Simulation summary

Task: estimate the r²SCAN result for As4Ga4InP in I-4 (remark: doubtful: it includes the strain energy of another functional's geometry).
Answer: energy of mixing from InGa4As5 and InGa4P5 in the I-4 structure 3.772 meV/atom